Calculated properties

ordered Mg0.5Hg0.25Cd0.25S (I-42m), Hg_Cd; r²SCAN with HSE06 band edges; transition level above valence band (+2/0) 0.25 eV; transition level below conduction band (+2/0) 2.33 eV
argyrodite-type Ag7TaS6 (Pc), Ag_Ta, in the growth environment that most promotes this defect; r²SCAN with HSE06 band edges; formation energy with Fermi level at valence band top (charge -4) 7.44 eV
orthorhombic MoO3, S_O, equilibrated with the material's decomposition phases, lattice site 4c (0.23, 0.25, 0.03); r²SCAN+rVV10 with HSE06 band edges (remark: further charges may be stable); formation energy with Fermi level at valence band top (charge +4) -2.45 eV; formation energy with Fermi level at valence band top (charge +3) -0.48 eV; formation energy with Fermi level at valence band top (charge +2) 1.03 eV; formation energy with Fermi level at valence band top (charge +1) 3.21 eV; formation energy with Fermi level at valence band top (charge 0) 4.86 eV
anatase TiO2, (Mg_Ti–N_O) defect complex; r2SCAN; transition level above valence band (+2/0) 1.56 eV; transition level above valence band (0/-3) 1.62 eV